First-principles data

iodine(V) fluoride [I4] was studied in r²SCAN with spin-orbit coupling, where its r²SCAN spin-splitting energy ΔE at the VBM equals 1 meV, its r2SCAN Rashba coefficient α_R at the valence band maximum equals 0.01 eV Å, its spin splitting at the bottom of the conduction band with the r2SCAN meta-GGA equals 58 meV and its ΔE_valley (VBM, r2SCAN) equals 0.000 meV.
Si: silicon with 2 Si added, structure 41c16b was studied in PBEsol, where its E − E_start equals 0.93 eV.
Within DFT-r2SCAN, cubic disodium molybdate is found to have a mass density of 3.67 g/cc, an energy relative to the most stable decomposition products of -103 meV/atom and an E_coh of 4.97 eV atom⁻¹. In experiments on Na2MoO4 (Fd-3m), the density is 3.6 g/cm³ (cubic, H1_1 type).
Cs₂ThI₆ (cesium thorium iodide) [Fm3̄m] was studied in r²SCAN+rVV10, where its ΔE_f equals -1.64 eV atom⁻¹.
Within DFT-r2SCAN, LaZr₃N₅ (lanthanum zirconium nitride) [Cm] is found to have a mass density of 6.06 g/cc, an energy relative to the most stable decomposition products of 104 meV/atom and an E_coh of 6.70 eV atom⁻¹.
Within DFT-r2SCAN, the diplatinum silicide (112) surface [Pnma] is found to have a surface energy per unit area of 1.43 J/m2.
Tl2TiO3 [Cmc21] was studied in DFT-r2SCAN, where its computed electronic band gap equals 2.32 eV.
Tl₂U₂O₇ (thallium uranium oxide) [Imma] was studied in DFT-HSE06, where its computed lowest direct bandgap equals 3.53 eV.